crystal & symmetry & system & functional & remark & result \\
\hline
Si-O bond-breaking step in wet etching of SiO2 (modeled by the Si(OSiH3)(OH)2-OSiH3 cluster) by liquid water & - & with 1 more explicit water, in pure H2O, adduct-forming associative path & r2SCAN-D4/SMD//B3LYP-D4 & this method missed its lab check & Gibbs energy of the reactant complex relative to the separated reactants (25 °C) 8.2 kJ/mol; Gibbs energy of the first transition state relative to the separated reactants (Si-O forms and 2 H transfers, 25 °C) 100.4 kJ/mol; Gibbs energy of the intermediate relative to the separated reactants (adduct, 25 °C) 75.0 kJ/mol; Gibbs energy of the second transition state relative to the separated reactants (Si-O breaks, 25 °C) 75.9 kJ/mol; Gibbs energy of the product complex relative to the separated reactants (25 °C) 22.3 kJ/mol \\
hydrogen-terminated Si0.5Ge0.5(100) (2×1 reconstruction, one hydrogen atom at each end of every dimer) & - & band of the bend of SiH bonded to two Ge and Si (2 modes per cell) at the reacting site before the step Si-H* + MoO2Cl2 → Si-MoO2Cl* + HCl, cell covering 1.2 square nanometres & r2SCAN+rVV10 & not checked against measurements; one random arrangement of the alloy & infrared intensity (per cell, field normal to the surface) 0.3 km/mol \\
gas-phase abstraction Mo((CH3)3CN)2Cl2 + SiH3 → Mo((CH3)3CN)2Cl + SiH3Cl & - & - & PW6B95-D3(BJ)//ωB97X-D3(BJ) & the same calculation in ωB97M-V missed its lab check on transition metals' reaction enthalpies & reaction enthalpy at 298 K -44.6 kJ/mol \\
GaN & - & Sc-for-Ga substitution complexed with an interstitial F atom (Sc_Ga–F_i), N↑ − N↓ equivalent to 1 μB at q = 0 and 0 μB at q = -1 & DD-r2SCAN & one charge is never the lowest (negative U); such barriers missed their lab check, and real ones can be far lower & classical capture barrier from the configuration-coordinate curves (electron capture at charge 0) 0.28 eV \\
reaction Al(CH3)3* → Al(CH3)2* + CH3* on Al-terminated Al3Ti(110) whose surface already holds 3.6 N(CH3)2 per nm² & - & 1.4 nm² of surface per periodic cell & optB88-vdW//rev-vdW-DF2 & this method puts whole depositions too far uphill; an adsorbed state may be short-lived; it may split as it lands; the layer rearranges into a higher form than its reference, and a lower one may exist & reaction energy (each species adsorbed separately) -0.07 eV \\
inward transport of F at the Si-terminated C49-TiSi2(021) surface & - & axes a < c < b, 1.2 F atoms/nm², from its most stable site up to 2.37 Å deep to that 2.37 to 4.73 Å deep & RPBE on rescaled rev-vdW-DF2 geometries & not checked against measurements; the real surface would probably be partly covered by its own adatoms; a host atom moved far off its site; metastable, as a structure with a displaced host atom lies lower; a lower route may have been missed & overall barrier (without zero-point energy) 1.02 eV \\
6-atom rhenium cluster adsorbed on the α-cristobalite SiO2(101) surface bearing 2.4 trimethylsiloxy and 2.4 OH groups per nm² & - & most stable configuration found, no reaction with the surface & rev-vdW-DF2 & the same calculation in r2SCAN+rVV10 missed its lab check; an atom lies within the surface; may include a change of the surface itself; includes the cost of raising sunken adatoms to the surface; rests on an intact structure that is metastable against reacting with the surface & binding energy per atom against isolated adatoms (positive if bound) 4.43 eV; energy to detach one atom as an isolated adatom 7.06 eV \\
α-Al2O3 & R-3c & Mo on Al's site, charge 0, spin 3/2, about C3 symmetry, nucleus: O with 3 Al at 1.82 to 1.97 Å and 1 Mo at 2.03 Å, 2.03 Å from the atom with the most spin, mean of 3 alike & HSE06 & - & isotropic ¹⁷O hyperfine coupling a -0.33 MHz; axial ¹⁷O hyperfine coupling b (A∥ = a + 2b) 2.11 MHz; quadrupole coupling eQVzz/h of ¹⁷O 2.19 MHz; field-gradient asymmetry η 0.49; net spin on the atom (in its Voronoi cell) 0.103 electrons; net p spin on the atom (in its PAW sphere) 0.031 electrons \\
bixbyite Y2O3 & - & Al-for-Y substitution complexed with an Al-for-Y substitution (Al_Y–Al_Y), charge +1, spin 1/2, on the Y site with 6 O at a mean 2.28 Å and the Y site with 6 O at a mean 2.28 Å, about C1 symmetry, nucleus: Y with 6 O at 2.21 to 2.50 Å, 2.5 Å from the atom with the most spin, mean of 2 alike & r2SCAN on HSE06 geometries & a lower, rearranged state exists; the isotropic part lacks core polarization & isotropic ⁸⁹Y hyperfine coupling a 5.11 MHz; axial ⁸⁹Y hyperfine coupling b (A∥ = a + 2b) 0.27 MHz \\
beta-Si3N4 & - & Os-for-Si substitution (Os_Si), charge +1, spin 1/2, about Cs symmetry, nucleus: N with 2 Si at 1.73 to 1.75 Å and 1 Os at 1.88 Å, 1.88 Å from the atom with the most spin, mean of 2 alike & DD-PBE0 on HSE06 geometries & - & isotropic ¹⁴N hyperfine coupling a 4.28 MHz; axial ¹⁴N hyperfine coupling b (A∥ = a + 2b) 8.71 MHz; net spin on the atom (in its Voronoi cell) 0.156 electrons \\
Mo(CO)6 adsorbed on a free monolayer of h-BN & - & coverage 0.74 per nm², intact & ωB97M-V//r2SCAN+rVV10 & not checked against measurements & adsorption energy (negative if bound) -0.43 eV \\
reaction Ru(tmm)* → Ru* + tmm* on Al/Ru-terminated RuAl(110) & - & tmm: trimethylenemethane & RPBE//rev-vdW-DF2 & this method puts whole depositions too far uphill & reaction energy (each species adsorbed separately) 0.39 eV \\
elementary step HN(CH3)2* → CH3NHCH2* + H* at the Co/Si-terminated (110) surface of CoSi2 & - & - & r2SCAN+rVV10//rev-vdW-DF2 & not checked against measurements & reaction energy (each species adsorbed separately) -0.23 eV \\
chlorinated monoclinic HfO2(-111) surface at a Cl coverage of 9.2 nm⁻² & - & ligand transfer Cl* + HBr → Br* + HCl, which hands Br to a top Hf atom (originally bonded to 4 O and 3 Cl), simulation cell with a 1.31 nm² cross-section parallel to the surface & ωB97M-V//r2SCAN+rVV10 & not checked against measurements; includes the strain of a crowded layer & adsorption energy before reaction (negative if bound) -0.23 eV \\
amorphous phase of In-Ga-Zn-O with 2:3:1 cation stoichiometry & - & In atom (with a share of the trapped electrons; neighbours O at 2.13, 2.16, 2.41 and 2.50 Å; nearest metal In at 2.92 Å; 2.57 Å from the defect) at interstitial H (charge -1; as a hydroxyl; nearest metals Ga at 2.4 Å, Ga at 2.5 Å, In at 2.6 Å, Ga at 2.7 Å and In at 2.9 Å) & HSE06 on r2SCAN geometries & such values missed their lab check, which had only other elements; a learned potential made the glass; it may ionize in a larger cell; metals trap two of the electrons, and in HSE06 such forms are almost never as stable as charge +1 & quadrupole coupling C_Q of ¹¹⁵In 278 MHz; field-gradient asymmetry η 0.81 \\
4H-SiC(0001), with one H on each top Si atom & - & reaction Si-H* + ZnEt2 → Si-ZnEt* + C2H6 (ligand exchange on a hydrogen-ended surface), 0.98 nm² cell & transition-state theory on rev-vdW-DF2//r2SCAN+rVV10 & not checked against measurements; on the hexagonally stacked one of this polytype's two terraces & log10 of the rate constant of crossing the barrier in s⁻¹ (from the adsorbed state, 300 °C) -1.6; log10 of the rate constant of crossing the barrier in s⁻¹ (from the adsorbed state, 400 °C) 0.6 \\
t-HfO2:Al (P42/nmc) with 12.5% Al on the cation sublattice and 3.12% charge-compensating V_O on the O sublattice & - & polar-phase (111) in-plane lattice, ε_∥ = -2%, this phase in its lowest-energy epitaxial orientation, single quasirandom Hf28Al4O62 supercell & HSE06 on r2SCAN+rVV10 geometries & not checked against measurements; a more distorted form of the stress-free polar phase is lower; the tetragonal cell is distorted, and is tetragonal only on average & highest filled level relative to the polar Pca21 film's (aligned at the anions) -0.07 eV; lowest empty level relative to the polar Pca21 film's (aligned at the anions) 0.43 eV \\
otherwise H-passivated Si(001)-(2×1) surface & - & band of the rock of GeH3 bonded to Ge (2 modes per cell) at the reacting site after the step Ge2H6(g) → Ge2H5* + H* (at the two atoms of one dimer (bare Si and bare Si)), cell covering 2.4 square nanometres & PBEsol & the product may have lower forms & harmonic wavenumber (intensity-weighted mean) 437 cm-1 \\
amorphous phase of In-Ga-Zn-O with 3:1:2 cation stoichiometry & - & H atom (neighbours Zn at 1.64 Å (which has 3 O), Zn at 1.90 Å (4 O); nearest O at 2.78 and 2.83 Å; H at 1.88 Å) at two interstitial H from a split H2 (charge 0; as one H on metal and a hydroxyl; the metals nearest to either H are Zn at 1.6 Å, Zn at 1.9 Å, Ga at 2.3 Å, Zn at 2.5 Å and In at 2.7 Å) & LAK on r2SCAN geometries & such values missed their lab check, which had only other elements; a learned potential made the glass; includes a lasting rearrangement of the glass & quadrupole coupling C_Q of ²H 0.052 MHz; field-gradient asymmetry η 0.47 \\
the reaction Ni(CH2CHCH2)2* → Ni(CH2CHCH2)(CH2CCH2)* + H* on Ni-terminated δ-Ni2Si(100) (axes b < a < c) precovered with 5.7 Cl per nm² & - & 1.05 nm² cell & r2SCAN+rVV10//rev-vdW-DF2 & the same calculation in rev-vdW-DF2 missed its lab check on clean surfaces' barriers; the layer rearranges into a higher form than its reference, and a lower one may exist; DFT didn't follow the whole path; it binds differently on the clean surface & energy of the transition state less that on the clean surface, both relative to the gas 1.53 eV \\
β-Ga2O3 & C2/m & Li-for-Ga substitution complexed with a S-for-O substitution (Li_Ga–S_O), charge -1, spin 1/2, on the Ga site with 4 O at a mean 1.84 Å and the O site with 3 Ga at a mean 1.91 Å, about Cs symmetry, nucleus: S with 2 Ga at 2.30 Å and 1 Li at 2.37 Å, part of the defect and with the most spin & DD-PBE0 on HSE06 geometries & this charge is never the stable one; the isotropic part lacks core polarization & isotropic ³³S hyperfine coupling a 13.4 MHz; axial ³³S hyperfine coupling b (A∥ = a + 2b) 76.2 MHz \\
the reactant complex of the gas-phase ligand exchange TiHI3 + BH3 → TiH2I2 + BH2I & - & singlet & PW6B95-D3(BJ)//ωB97X-D3(BJ) & not checked against measurements & enthalpy at 298 K relative to the separated reactants -212.8 kJ/mol \\
the first transition state in the aqueous cleavage of the Si-C bond of Si(OH)-CH2 at a corner of the cage Si4(CH2)6, whose other corners bear H (a cluster model of SiC) by acid hydrolysis with H3O⁺ & - & 3 further explicit waters, etchant at 1 mol/L, dissociative path; at this point: Si-C breaks and 3 H transfers & B3LYP-D4/C-PCM & - & Si-C distance (bond to the leaving group) 2.025 Å; magnitude of the imaginary frequency 147 cm-1 \\
Cu & Fm-3m & brittle cleavage along a (100) sheet of Ru solutes occupying Cu lattice sites, ruthenium sheet concentration 3.92/nm², equivalent to 1 in every 4 primitive planar cells, neutral supercell, to be split at an interlayer distance of 1.79 Å, Ru in the still intact crystal & r2SCAN & estimated from the stress that remains & expansion normal to the sheet 0.08 Å \\